First-principles data

| compound | space group | system | theory | theoretical band gap [eV] |
|---|---|---|---|---|
| Au2Pd3Sn2 | C2/m | (001) surface, 6.5 Å film | r2SCAN | 0.00 |